DFT results

1. wurtzite CSn (P6₃mc): GW (G₀W₀@PBE) theoretical bandgap 1.54 eV
2. cubic O₃PbZr (Pm-3m): SevenNet-0 (machine-learned potential) min. optical phonon freq. at Γ (imag. as negative) -136.6 1/cm
3. SeTe₃WZr (P3m1), uniaxial [1-100] strain of -2.25%, laterally clamped: rev-vdW-DF2 average nearest-neighbor distance 2.737 Å, shortest center-to-vertex distance in the Te coordination polyhedron 2.740 Å, maximum first-shell Te–neighbour separation r_max 2.940 Å
4. SeSnTe, 2D sheet: PW91 (remark: doubtful) work function Φ 5.10 eV
5. B₂NP (C2/m): rev-vdW-DF2 (remark: without LO-TO splitting) highest optical phonon frequency at Γ 1232 1/cm
6. Cd₂HfO₆Sn (C2/m): SevenNet-0+D3(BJ) (machine-learned potential) (remark: without LO-TO splitting) highest optical phonon frequency at Γ 733 1/cm
7. PbSe, 2D sheet, in-plane strain: +2%, biaxial: LDA (remark: without LO-TO splitting) highest optical phonon frequency at Γ 183 1/cm
8. Zr4Al2CN (P-3m1), +2.4% biaxial strain in the (0001) plane: revPBE density of states N(E) averaged over approximately EF ± 0.2 eV 0.317 states/eV per atom
9. wurtzite AlSb: RPBE elastic stiffness coefficient c33 104.0 GPa, elastic stiffness coefficient c44 24.77 GPa
10. HgZnSSe (P4/mmm): LDA volume per atom 19.1 Å³ per atom
11. InO₄S₂Sb₃ (Amm2), at 8 GPa: PBEsol a 5.074 Å, cell length b 5.076 Å, c 11.28 Å, crystal density 6.952 g/cm³, average nearest-neighbor distance 2.283 Å, first-shell ⟨d⟩ at the S site 3.187 Å
12. Al₂LaO₁₂Y₅ (Cm): r2SCAN shortest center-to-vertex distance in the Al coordination polyhedron 1.760 Å, maximum first-shell Al–neighbour separation r_max 1.781 Å
13. C₂GePbRe₆ (P4/mmm): PBEsol crystal density 17.00 g/cm³, average nearest-neighbor distance 2.217 Å, a 4.102 Å, c 8.253 Å, average nearest-neighbor distance at the 12-coordinate Pb site 2.980 Å
14. Fe₂LiNaP₂ (P4mm), +1% equibiaxial strain in (001): PBEsol density of states N(E) averaged over approximately EF ± 0.2 eV 0.435 states/eV per atom, E_strained − E_unstrained 1.581 meV/atom, ⟨σ∥⟩ (tension positive) 1.754 GPa
15. Se (Pm-3m): r2SCAN compression modulus 76 GPa [experiment: Se (hexagonal, P3121): bulk modulus 7.9 GPa (piston displacement)]
16. ReS₄Sn (P-6m2): optB88-vdW (remark: without LO-TO splitting) highest optical phonon frequency at Γ 390 1/cm
17. O₅SbTa (Cmmm): PBEsol theoretical minimum direct energy gap 0.413 eV
18. face-centered cubic Co: r2SCAN net magnetization 1.86 μB per atom [experiment: saturation moment per atom 1.7 μB (close-packed cubic)]
19. Ba₂HfO₆Zr (Fm-3m), -0.5% equibiaxial strain in (001): PBEsol crystal density 7.374 g/cm³, average nearest-neighbor distance 2.245 Å, shortest center-to-vertex distance in the Zr coordination polyhedron 2.086 Å, maximum first-shell Zr–neighbour separation r_max 2.103 Å, strain component in the direction normal to (001) 0.257 %
20. Ga₂Hf₃W₃ (R32), (0001) in-plane biaxial strain of +1.5%, no out-of-plane cell relaxation: RPBE density of states N(E) averaged over approximately EF ± 0.2 eV 1.007 states/eV per atom
21. CaHgOS (P6₃mc), -0.8% equibiaxial strain in (0001): SevenNet-0 (machine-learned potential) min. optical phonon freq. at Γ (imag. as negative) 26.50 1/cm
22. MoS₃SeW (P3m1): r2SCAN (remark: doubtful: it includes the strain energy of another functional's geometry) formation enthalpy -0.85 eV/atom
23. GeNiPtSi (P4mm), +4.5% equibiaxial strain in (010): PBE density of states N(E) averaged over approximately EF ± 0.2 eV 0.317 states/eV per atom, E_strained − E_unstrained 22.04 meV/atom, ⟨σ∥⟩ (tension positive) 5.596 GPa
24. B2 RuTi (Pm-3m), at 3 GPa: PBEsol (remark: without LO-TO splitting) highest optical phonon frequency at Γ 238 1/cm
25. Al₃InO₆ (R-3): PBE electron effective mass 0.35 m_e
26. InSbSn₂ (Fm-3m): PBE (remark: without LO-TO splitting) highest optical phonon frequency at Γ 78 1/cm
27. InO₃Sc (R32), at 6 GPa: PBEsol theoretical bandgap 3.02 eV
28. Ag7In5 (Imm2), +1.6% uniaxial strain along [100]: PBEsol a 3.194 Å, cell length b 27.70 Å, c 5.205 Å, crystal density 9.588 g/cm³, average nearest-neighbor distance 2.883 Å, shortest center-to-vertex distance in the Ag coordination polyhedron 2.871 Å
29. Na₄O₅Te (P-1), (100) in-plane biaxial strain of -3.6%, no out-of-plane cell relaxation: PBE (remark: doubtful) harmonic mean of the directional hole effective masses 7.672 m_e, E_strained − E_unstrained 17.07 meV/atom
30. GeSi₂Sn (P3m1), at 1 GPa: PBE volumetric strain -1.545 %
31. C₄Si₃Ti (P-4m2), [001] axis strained uniaxially by +1.2%: PBEsol average transverse strain -0.342 %
32. body-centered cubic Li: PBE compression modulus 14 GPa [experiment: bulk modulus 12.1 GPa (bcc, single crystal, from stiffness constants)]